DFT results

Within r²SCAN, YPtHg (No. 62) is found to have a formation energy per atom of -0.94 eV atom⁻¹.